First-principles data

Compound; System; Theory; Remark; Log10 of the net rate per site in s⁻¹, ignoring competing reactions (150 °C); Log10 of the net rate per site in s⁻¹, ignoring competing reactions (250 °C); Log10 of the net rate per site in s⁻¹, ignoring competing reactions (350 °C)
amorphous SiO2 surface with an OH density of 4.1 nm⁻²; "reaction O-H* + Ru(tmm)(CO)3 → O-Ru(CO)3(tmm·H)* (Ru(tmm)(CO)3 = tricarbonyl(trimethylenemethane)ruthenium) at a full inhibitor layer of (dimethylamino)trimethylsilane (bound by SiMe3(NMe2) + H* → SiC3H9* + C2H7N; 2.8 per nm²), 1.45 nm² cell, gas at 10 Pa"; transition-state theory on r2SCAN+rVV10; "not checked against measurements; an unconfirmed saddle; one patch of a glass that a learned potential made; the product can fall back, so it assumes a further step that takes 1 s; the slab has a lower form; with estimated vibrations"; -33.2; -29.6; -27.2